Calculated properties

We ran PET-OMat-S (machine-learned potential) on TiVO4 [No. 7] (+2.25% shear strain between [001] and [010]) and found that its energy relative to the unstrained cell is 1.631 meV/atom and its shear stress is 3.063 GPa.